Computed values

crystal  system  method  energy of formation [eV]
inverse perovskite LiBaF3  V_Li^{0} defect, Li-rich limit  r2SCAN  7.37